First-principles data

bismuth tantalate (P-1) by r²SCAN+rVV10 → mass density 9.37 g/cm^3, energy relative to the most stable decomposition products 6 meV per atom, crystal binding energy relative to isolated atoms 6.18 eV per atom [experiment: BiTaO4 (phase not stated): density 9.149 g/cm³ (from XRD lattice parameters)]
L10 TiGa by r²SCAN+rVV10 → mass density 6.38 g/cm^3, energy relative to the most stable decomposition products -21 meV per atom, crystal binding energy relative to isolated atoms 4.52 eV per atom, D(EF) 0.60 per eV per atom
Tc-Ni compound TcNi (P4/mmm) by r²SCAN → mass density 10.44 g/cm^3, energy relative to the most stable decomposition products 284 meV per atom, crystal binding energy relative to isolated atoms 5.25 eV per atom, D(EF) 1.11 per eV per atom
Ca-Pt-In compound Ca11Pt4In9 (Cmmm) by r²SCAN → mass density 6.08 g/cm^3, energy relative to the most stable decomposition products 37 meV per atom, crystal binding energy relative to isolated atoms 3.52 eV per atom, D(EF) 0.57 per eV per atom